transition-state theory on RPBE//r²SCAN+rVV10 gives the etch step (*Si)3SiBr + HF(g) → (*Si)2SiBrF + *SiH (HF breaking the Si-Si back bond) on Si(111), with one Br on each top Si atom (1.15 nm² cell) (remark: r2SCAN+rVV10 missed its lab check on barriers; a higher saddle may lie on the way; other bonds change too) a log10 reaction rate (s⁻¹ per free site, from gas, 1 Torr, 25 °C) of -45.6, a log10 reaction rate (s⁻¹ per free site, from gas, 1 Torr, 250 °C) of -24.9 and a log10 reaction rate (s⁻¹ per free site, from gas, 1 Torr, 600 °C) of -13.8.